Relaxed structures from a DFT study of the aqueous equilibrium [Ba(C2H3O2)(H2O)8]⁺ ⇌ [Ba(C2H3O2)(OH)(H2O)5] + 2 H2O + H⁺; ligand, in any protonation state: acetate

They can include metastable forms and fragments. Learned potentials proposed many of the starting structures.

A dissolved species (1 Ba, 2 C, 19 H and 10 O atoms, charge +1, singlet), relaxed in B3LYP-D4 in a continuum of water:
32
pbc="F F F"
Ba 0.676 0.005 0.072
O -2.974 -0.453 -1.166
C -2.995 0.45 -0.264
C -4.343 1.044 0.097
O -1.957 0.864 0.321
H -5.043 0.238 0.367
H -4.76 1.552 -0.788
H -4.265 1.76 0.925
O 2.416 -2.282 0.537
O -0.634 0.113 -2.502
O 0.076 -1.137 2.603
O 1.378 2.519 -1.043
O 2.45 -0.575 -2.068
O 3.269 0.314 1.3
O 0.522 2.088 2.008
O -1.074 -2.253 -0.282
H 2.779 -2.773 -0.216
H 2.234 -2.955 1.211
H -1.536 -0.133 -2.181
H -0.419 -0.547 -3.179
H 0.546 -0.895 3.416
H -0.107 -2.085 2.696
H 1.083 3.324 -0.59
H 1.236 2.7 -1.985
H 2.308 -0.224 -2.96
H 3.414 -0.621 -1.97
H 4.009 0.815 0.924
H 3.494 -0.624 1.162
H -0.305 2.224 2.497
H 1.222 2.228 2.664
H -0.862 -2.928 -0.944
H -1.838 -1.754 -0.661

A dissolved species (1 Ba, 2 C, 17 H and 9 O atoms, charge +1, singlet), relaxed in B3LYP-D4 in a continuum of water:
29
pbc="F F F"
Ba -0.478 0.121 -0.402
O 0.57 -1.307 1.813
C 1.795 -1.031 1.665
C 2.771 -1.352 2.781
O 2.242 -0.456 0.62
H 3.728 -1.705 2.369
H 2.974 -0.424 3.341
H 2.359 -2.095 3.477
O -1.648 0.105 -2.982
O -2.921 -0.163 0.987
O 1.26 1.842 -1.828
O -1.898 2.527 -0.859
O -1.625 -2.429 -0.846
O 0.024 1.994 1.648
O 1.46 -1.564 -1.77
H -1.745 -0.721 -3.48
H 2.221 1.737 -1.747
H -1.082 -3.205 -1.056
H -2.108 3.187 -0.18
H 1.922 -1.268 -2.568
H -3.303 0.56 1.508
H 0.354 1.725 2.519
H 2.037 -1.298 -1.021
H -2.628 2.583 -1.494
H -1.435 0.774 -3.651
H -2.352 -2.774 -0.306
H 1.118 2.801 -1.837
H -3.129 -0.966 1.489
H -0.485 2.802 1.812

A dissolved species (1 Ba, 2 C, 15 H and 8 O atoms, charge +1, singlet), relaxed in B3LYP-D4 in a continuum of water:
26
pbc="F F F"
Ba 0.218 0.512 0.128
O -1.762 -1.288 -0.745
C -0.954 -2.215 -1.06
C -1.498 -3.492 -1.672
O 0.301 -2.099 -0.907
H -0.907 -4.362 -1.351
H -1.407 -3.415 -2.769
H -2.558 -3.638 -1.424
O 1.863 1.287 -2.004
O -1.064 2.333 -1.579
O -2.12 1.421 1.419
O 2.849 -0.353 0.677
O 1.245 2.637 1.671
O 0.168 -0.688 2.662
H 1.24 3.568 1.398
H 2.752 0.936 -2.168
H -2.117 1.979 2.212
H 3.394 0.019 1.388
H -2.004 2.562 -1.514
H -0.626 -0.828 3.2
H 1.588 1.678 -2.847
H -0.81 2.562 -2.486
H -2.91 0.867 1.508
H 3.087 -1.293 0.651
H 0.803 -1.352 2.972
H 1.229 2.663 2.641

A dissolved species (1 Ba, 2 C, 13 H and 7 O atoms, charge +1, singlet), relaxed in B3LYP-D4 in a continuum of water:
23
pbc="F F F"
Ba -0.666 -0.242 0.081
O 1.343 1.617 -0.423
C 2.298 0.876 -0.03
C 3.721 1.378 -0.168
O 2.097 -0.285 0.445
H 4.374 0.934 0.597
H 4.099 1.069 -1.157
H 3.763 2.474 -0.117
O -2.795 -1.634 -1.067
O -1.246 0.513 2.688
O -0.41 -2.687 1.374
O -2.188 2.019 -0.425
O 0.063 -0.811 -2.536
H -3.497 -2.083 -0.57
H -3.191 -1.432 -1.929
H -1.024 0.015 3.49
H -1.477 1.402 2.999
H -1.138 -3.26 1.663
H 0.339 -2.928 1.94
H -1.851 2.928 -0.391
H -3.151 2.105 -0.342
H -0.342 -1.445 -3.147
H 0.879 -0.523 -2.974

A dissolved species with 12 outer waters (1 Ba, 2 C, 43 H and 22 O atoms, charge +1, singlet), relaxed in B3LYP-D4 in a continuum of water:
68
pbc="F F F"
Ba 0.024 0.092 0.052
O -3.437 -0.398 -1.822
C -3.615 0.419 -0.866
C -4.986 1.035 -0.67
O -2.687 0.762 -0.074
H -5.235 1.082 0.4
H -5.761 0.482 -1.217
H -4.957 2.07 -1.047
O 1.281 -2.582 0.371
O -0.877 0.028 -2.754
O -0.101 -0.807 2.788
O -0.194 2.679 -1.045
O 2.189 -0.376 -1.832
O 2.648 0.752 1.181
O -0.168 2.235 2.051
O -1.732 -2.153 -0.473
H 0.954 -3.121 -0.384
H 0.907 -3.015 1.17
H -1.828 -0.168 -2.58
H -0.485 -0.758 -3.189
H 0.576 -0.314 3.303
H 0.086 -1.765 2.9
H 0.273 3.402 -0.577
H -0.019 2.793 -2
H 2.521 0.467 -2.223
H 2.934 -0.756 -1.322
H 2.998 1.534 0.69
H 3.221 -0.002 0.924
H -1.13 2.231 2.284
H 0.316 1.955 2.85
H -1.259 -2.827 -1.009
H -2.383 -1.716 -1.065
O 0.051 -3.799 -1.796
H 0.375 -3.265 -2.564
H 0.059 -4.726 -2.075
O -0.031 -3.549 2.609
H 0.121 -4.252 3.257
H -1.01 -3.516 2.438
O -2.623 -3.068 1.959
H -2.785 -2.259 2.489
H -2.382 -2.735 1.06
O -2.708 -0.636 3.475
H -2.838 -0.78 4.424
H -1.725 -0.648 3.336
O 0.242 2.269 -3.753
H -0.161 2.64 -4.551
H -0.255 1.438 -3.534
O 3.377 2.948 -0.298
H 4.279 3.299 -0.27
H 3.204 2.718 -1.243
O 1.752 0.983 3.715
H 2.392 1.043 4.439
H 2.27 0.931 2.872
O 2.807 2.095 -2.857
H 3.47 2.188 -3.558
H 1.928 2.243 -3.288
O 0.886 -1.959 -3.58
H 1.499 -1.412 -3.021
H 1.326 -2.084 -4.434
O 3.762 -1.575 0.147
H 4.526 -2.163 0.234
H 2.952 -2.125 0.302
O -2.89 1.943 2.349
H -2.929 1.119 2.882
H -2.936 1.599 1.42
O 1.176 4.31 0.776
H 2.012 3.886 0.482
H 0.733 3.638 1.343

A dissolved species with 12 outer waters (1 Ba, 2 C, 39 H and 20 O atoms, charge +1, singlet), relaxed in B3LYP-D4 in a continuum of water:
62
pbc="F F F"
Ba -0.239 -0.194 -0.528
O -1.4 -2.466 -1.789
C -0.294 -3.055 -1.952
C -0.267 -4.537 -2.266
O 0.817 -2.443 -1.823
H -0.015 -5.08 -1.34
H 0.516 -4.762 -3.005
H -1.242 -4.891 -2.625
O 1.34 1.078 -2.459
O -1.941 1.669 -1.753
O -2.739 -0.281 0.924
O 2.492 -0.19 0.371
O 0.274 1.738 1.548
O -0.148 -2.182 1.528
H 0.614 2.566 1.123
H 2.108 1.518 -2.04
H -2.59 0.197 1.771
H 2.509 -0.29 1.351
H -2.854 1.675 -1.375
H -0.23 -1.739 2.405
H 0.987 1.733 -3.107
H -1.606 2.596 -1.725
H -2.903 -1.224 1.161
H 2.884 -1.027 0.017
H 0.682 -2.701 1.61
H 1.001 1.425 2.11
O 1.296 3.812 0.116
H 1.624 4.601 0.573
H 2.099 3.32 -0.194
O -2.758 -3.009 1.376
H -3.048 -3.323 2.245
H -1.778 -2.911 1.451
O -1.881 1.211 3.088
H -1.154 1.631 2.565
H -2.304 1.916 3.6
O -0.235 -0.799 3.917
H -0.485 -1.242 4.741
H -0.885 -0.066 3.784
O 2.382 -0.626 3.097
H 1.476 -0.591 3.489
H 2.972 -0.198 3.735
O 0.224 2.949 -4.185
H -0.107 3.478 -3.427
H -0.533 2.368 -4.424
O -1.855 1.093 -4.432
H -2.002 1.253 -3.467
H -2.682 1.356 -4.863
O 3.208 -2.697 -0.555
H 3 -3.051 0.336
H 2.357 -2.76 -1.053
O -4.391 1.238 -0.609
H -3.915 0.644 0.024
H -4.783 1.934 -0.061
O 2.402 -3.212 2.067
H 2.555 -2.374 2.561
H 2.548 -3.93 2.701
O 3.26 2.142 -0.721
H 3.132 1.283 -0.239
H 4.215 2.288 -0.788
O -0.662 4.102 -1.787
H 0.052 4.076 -1.104
H -1.098 4.961 -1.688

A dissolved species (1 Ba, 2 C, 12 H and 7 O atoms, singlet), relaxed in B3LYP-D4 in a continuum of water:
22
pbc="F F F"
Ba 0.571 0.156 -0.15
O -1.426 -1.669 0.487
C -2.391 -0.895 0.201
C -3.813 -1.399 0.339
O -2.2 0.287 -0.225
H -4.16 -1.729 -0.654
H -3.872 -2.254 1.027
H -4.481 -0.593 0.674
O 0.984 0.872 -2.797
O 2.211 -0.655 2.066
O 0.797 3.022 -0.038
O 1.047 1.641 2.124
O 2.201 -1.807 -1.239
H 1.038 0.266 -3.553
H 1.598 3.509 -0.283
H 2.553 -2.564 -0.745
H 3.178 -0.605 2.066
H 0.4 1.794 2.828
H 2.218 -2.083 -2.168
H 0.73 1.727 -3.178
H 0.94 2.702 0.914
H 1.877 0.274 2.305

A dissolved species with 12 outer waters (1 Ba, 2 C, 36 H and 19 O atoms, singlet), relaxed in B3LYP-D4 in a continuum of water:
58
pbc="F F F"
Ba -0.212 -0.215 0.324
O -2.325 -1.913 1.147
C -3.262 -1.079 0.941
C -4.695 -1.551 1.055
O -3.014 0.127 0.636
H -5.407 -0.737 0.869
H -4.866 -2.366 0.334
H -4.862 -1.968 2.06
O -1.262 -0.406 -2.291
O 1.715 -1.197 2.306
O -0.593 2.424 -0.655
O 2.343 0.862 0.572
O 0.954 -2.322 -1.1
H -0.538 -0.585 -2.93
H -1.224 2.418 -1.414
H 1.848 -2.659 -0.866
H 2.233 -2.035 2.315
H 2.664 1.438 1.28
H 1.024 -2.058 -2.044
H -1.691 0.428 -2.577
H 0.295 2.65 -1.024
H 2.236 -0.549 1.775
O 2.017 2.529 -1.401
H 2.207 1.918 -0.602
H 2.556 3.323 -1.267
O -2.778 -4.517 1.711
H -3.661 -4.579 2.102
H -2.658 -3.552 1.514
O 3.076 0.552 -3.05
H 2.677 1.341 -2.616
H 3.561 0.126 -2.305
O -4.547 1.75 -0.822
H -4.05 1.142 -0.208
H -4.727 2.546 -0.299
O -2.518 2.074 -2.581
H -2.74 2.646 -3.33
H -3.328 2.029 -2.007
O 3.551 -3.035 -0.423
H 3.882 -2.099 -0.526
H 4.064 -3.575 -1.042
O -1.457 4.061 1.329
H -1.286 4.976 1.06
H -1.133 3.505 0.574
O 1.055 -1.141 -3.619
H 1.197 -1.554 -4.483
H 1.815 -0.511 -3.478
O -0.407 0.551 3.055
H 0.395 0.063 3.313
H -0.236 1.498 3.282
O -0.011 3.226 3.481
H -0.434 3.567 4.284
H -0.542 3.596 2.73
O 4.162 -0.448 -0.689
H 5.043 -0.141 -0.43
H 3.489 0.094 -0.127
O 3.102 -3.593 2.2
H 3.932 -3.591 2.7
H 3.369 -3.48 1.255

A dissolved species with 12 outer waters (1 Ba, 2 C, 40 H and 21 O atoms, singlet), relaxed in B3LYP-D4 in a continuum of water:
64
pbc="F F F"
Ba -0.372 -0.946 0.649
O 2.043 -1.558 2.029
C 1.514 -1.599 3.184
C 2.408 -1.541 4.401
O 0.254 -1.657 3.324
H 2.782 -0.509 4.504
H 1.864 -1.814 5.314
H 3.281 -2.195 4.266
O -2.75 -2.528 0.913
O -0.124 1.828 1.282
O 1.635 0.045 -1.017
O -0.201 -2.792 -1.293
O -2.221 0.238 -1.244
O -1.181 -1.35 -3.222
O -2.387 0.545 2.202
H -3.487 -1.907 0.735
H -2.755 -3.165 0.161
H -1.032 1.864 1.637
H -0.002 2.592 0.668
H 2.269 0.66 -0.588
H 1.295 0.481 -1.827
H 0.61 -3.248 -1.555
H -2.015 1.166 -1.502
H -1.982 -0.301 -2.04
H -0.741 -1.943 -2.517
H -1.898 -1.906 -3.595
H -2.361 0.183 3.118
H -3.254 0.316 1.814
O 0.346 0.952 -3.365
H -0.176 0.124 -3.469
H -0.293 1.616 -3.019
O -3.217 -3.237 -3.781
H -2.996 -3.62 -2.894
H -4.11 -2.875 -3.682
O -4.353 -0.292 0.353
H -3.721 -0.034 -0.363
H -5.243 -0.119 0.014
O -1.758 -0.47 4.697
H -2.317 -1.162 5.079
H -0.974 -0.946 4.326
O 3.529 1.479 0.501
H 4.02 0.653 0.723
H 3.06 1.713 1.338
O -1.399 2.719 -2.139
H -0.785 3.238 -1.559
H -1.935 3.365 -2.622
O 4.567 -0.92 1.398
H 4.851 -1.557 0.726
H 3.662 -1.225 1.68
O 2.902 3.393 -1.406
H 2.877 2.949 -2.287
H 3.239 2.712 -0.784
O 2.105 1.963 2.819
H 1.223 1.95 2.37
H 2.184 2.853 3.194
O 0.423 3.833 -0.492
H 0.37 4.754 -0.197
H 1.349 3.705 -0.849
O -2.371 -4.114 -1.328
H -2.23 -5.063 -1.199
H -1.43 -3.671 -1.331
O 2.784 2.076 -3.849
H 2.723 2.667 -4.614
H 1.903 1.635 -3.791
